Simulation summary

Q: What does PBEsol give for W diffusion along the coincident-site Mo(110)/Si3N4(0001) heterointerface (β-Si3N4) (domain-matched at 15:2 surface unit cells, 19.5° twist, Si3N4 carrying strains of 3.6% and 1.5%) (remark: the same calculation in r2SCAN missed its lab check; an idealized interface)?
A: The W–V pair migration energy along [-111] (Mo sites) is 3.09 eV, the W–V pair migration energy along [1-12] (Mo sites) is 3.09 eV, the Em of the W interstitial/interstitialcy along [-111] is 4.36 eV and the Em of the W interstitial/interstitialcy along [1-12] is 4.36 eV.